[SevenNet-l3i5 (machine-learned potential)] BaIr2PdGa4 (R-3m) (remark: without LO-TO splitting): maximum zone-center phonon frequency (no LO-TO splitting) = 202 1/cm
[rev-vdW-DF2] Pd₂SbTe₃ (P-3), neutral point defect Teᵢ, 36-atom host supercell: average DOS within approximately ±0.4 eV of the Fermi level = 0.530 states/eV per atom